r²SCAN+rVV10 gives Li5InSn in No. 160 a density ρ of 3.53 g/cm^3, a decomposition energy ΔE_d (compound minus competing phases) of 2 meV/atom, a cohesive energy of 2.42 eV/atom and a density of states at the Fermi level of 0.22 per eV per atom.
DFT (PBEsol) gives AlHf4N3 in No. 194 a density ρ of 12.13 g/cm^3, a decomposition energy ΔE_d (compound minus competing phases) of -2 meV/atom and a density of states at the Fermi level of 0.23 per eV per atom.